NH2NH adsorbate on ruthenium (0001) with ethylbenzene preadsorbed at an areal density of 1.3 nm⁻², 1.59 nm² cell, PhEt: ethylbenzene / rev-vdW-DF2 / shortest N–Ru bond length between adsorbate and surface 2.11 Å / intramolecular N–H bond length of the adsorbed species 1.03 Å / N-N bond length of the adsorbed species 1.45 Å